Computed values

Calculations on the (001) surface of HfPtGe (Pnma) (7.6 Å film) with r2SCAN+rVV10 (remark: doubtful) yield an electron work function of 3.77 eV.

Calculations on a (1 1 0)-oriented surface of yttrium aluminum silicide (YAlSi) (No. 109) (7.2 Å thick film) with r²SCAN yield a DOS near E_F (about ±0.2 eV) of 0.427 states/eV per atom.

With HSE, we obtain for a neutral sulfur antisite on the selenium site (S_Se) (site 5 of 5) in Zn₈SSe₇ (No. 8) (32 atoms per supercell, pure elements as reference) a defect formation energy of -0.16 eV.

With MACE-MPA-0+D3(BJ) (machine-learned potential), we obtain for AgAsO3 (R-3) a formation enthalpy of -1.04 eV/atom.

With r²SCAN, we obtain for a (0 1 0)-oriented surface of indium aluminum nitride (InAl₂N₃) (No. 9) (14.6 Å thick film) an electron affinity (EA) of 3.51 eV.

With AM05, we obtain for the (10-10) surface of Nb2Ru (P-3m1) (7.8 Å film) an electron work function of 3.52 eV.

With vdW-DF3-opt2, we obtain for molybdenum gallium boride (Mo₂GaB) (No. 194) (remark: doubtful: it includes the strain energy of another functional's geometry) a formation enthalpy of -0.25 eV/atom.

Calculations on Hg₂Al₅In₃Sb₈Te₂ (No. 6) with HSE yield a calculated band-gap energy of 1.10 eV.

With r2SCAN+SOC, we obtain for Ba₃SrPd₂Ag₆Ga₈ (No. 42) a DOS near E_F (about ±0.4 eV) of 0.518 states/eV per atom.

With HSEsol, we obtain for Sn4Te5 (P-3m1) a DOS near E_F (about ±0.4 eV) of 0.408 states/eV per atom.

Calculations on the intermetallic LaAg₂Sn₂ (1 0 0) surface (No. 139) (6.8 Å thick film) with HSE12 (remark: doubtful: it includes the strain energy of another functional's geometry) yield a specific surface energy of 1.08 J/m2.

With r2SCAN-L, we obtain for a neutral strontium vacancy (V_Sr) in intermetallic SrMgAl₃ (No. 119) (45 atoms/cell) a DOS near E_F (about ±0.4 eV) of 0.308 states/eV per atom.

With MACE-MPA-0 (machine-learned potential), we obtain for a (11-20)-oriented surface of magnesium yttrium copper germanide (Mg₂YCu₂Ge₂) (No. 166) (10.5 Å thick film) a specific surface energy of 1.02 J/m2.

With GGA-PBEsol, we obtain for intermetallic LaZn₂In (No. 51) (remark: without LO-TO splitting) a highest-frequency Γ mode without LO–TO splitting of 206 cm^-1.

Calculations on Ru substituting for Bi in skippenite (Bi2Se2Te) (R-3m) (1 in 14) with r²SCAN (remark: doubtful) yield a largest local spin magnetic moment μ_spin of 0.561 Bohr magnetons.

With HSE, we obtain for intermetallic TaNb₆In (No. 200) a DOS near E_F (about ±0.4 eV) of 0.753 states/eV per atom.

With HSE, we obtain for the intermetallic BaSr (10-10) surface (No. 164) (7.4 Å thick film) (remark: doubtful: it includes the strain energy of another functional's geometry) a specific surface energy of 0.31 J/m2.

With HSE, we obtain for tin on the silicon site (Sn_Si) in ZnSiO₃ ilmenite (x_Sn = 7.14%) an a-axis lattice constant of 4.787 angstrom, a lattice parameter c of 13.86 angstrom, an average bond length at the dopant site (6 nearest neighbors) of 2.010 angstrom and a per-atom volume change ΔV/V_0 of 2.160 %.

Calculations on lithium on the palladium site (Li_Pd) (site 2 of 3) in intermetallic Fe₆CoPd₃Ni₂ (No. 99) (x_Li = 8.33%) with GGA-PBEsol yield an a-axis lattice constant of 2.601 angstrom, a lattice parameter c of 21.28 angstrom, an average bond length at the dopant site (12 nearest neighbors) of 2.632 angstrom and a per-atom volume change ΔV/V_0 of -0.657 %.

Calculations on the intermetallic Au₂Cu₃InSn₆ (11-20) surface (No. 148) (7.5 Å thick film) with r²SCAN yield a specific surface energy of 0.63 J/m2.

With r2SCAN+D3(BJ)-ATM+SOC, we obtain for the intermetallic Pt₄In (0 0 1) surface (No. 74) (6.9 Å thick film) a DOS near E_F (about ±0.2 eV) of 0.942 states/eV per atom.

Calculations on intermetallic RhAg₂Zn₃ (No. 123) with GGA-PBEsol yield a bulk modulus B of 130 GPa.

Calculations on indium on the zinc site (In_Zn) (site 1 of 3) in intermetallic YbZn₁₁ (No. 141) (1 out of 22) with GGA-PBEsol yield a DOS near E_F (about ±0.4 eV) of 0.824 states/eV per atom.

Calculations on the intermetallic Ga₂Sn₂Bi (1 0 0) surface (No. 127) (12.8 Å thick film) with DFT-LDA (remark: doubtful) yield a DOS near E_F (about ±0.2 eV) of 0.387 states/eV per atom.

With mBEEF, we obtain for the intermetallic Mg₄Rh₂Ag₃ (0001) surface (No. 164) (8.4 Å thick film) an electron work function of 4.17 eV.

With r2SCAN+SOC, we obtain for a neutral molybdenum antisite on the tantalum site (Mo_Ta) in tantalum niobium molybdenum phosphide (TaNbMoP₃) (No. 8) (36 atoms/cell) a DOS near E_F (about ±0.4 eV) of 0.396 states/eV per atom.

Calculations on a neutral gallium interstitial (Gaᵢ) in niobium gallium fluoride (NbGaF₆) (No. 149) (24 atoms/cell) with HISS yield a calculated max. energy gap near E_F of 2.495 eV, a calculated energy separation between the highest filled and lowest empty states of 0.278 eV and a net spin magnetic moment per cell of 1 Bohr magnetons.

Calculations on the (10-10) surface of Ti2Rh3Cu (P-3m1) (11.1 Å film) with SOGGA yield a DOS near E_F (about ±0.2 eV) of 0.634 states/eV per atom.

With PET-MAD-S 1.6 (machine-learned potential), we obtain for hafnium vanadium carbide (Hf₄VC₅) (No. 139) a lowest zone-center optical phonon frequency (negative if imaginary) of 82.52 cm^-1.

Calculations on the Pb₅S₂Se₃ (0 0 1) surface (No. 71) (10.6 Å thick film) with HSEsol yield a calculated minimum direct band gap of 0.352 eV.

With HSE, we obtain for a neutral sulfur antisite on the gallium site (S_Ga) in hafnium gallium sulfide (HfGaS) (No. 129) (48 atoms per supercell, pure elements as reference) (remark: doubtful: it includes the strain energy of another functional's geometry) a defect formation energy of -1.32 eV.

Calculations on a (1 0 0)-oriented surface of potassium calcium arsenide (KCaAs) (No. 129) (7.6 Å thick film) with HSE yield a calculated minimum direct band gap of 1.328 eV.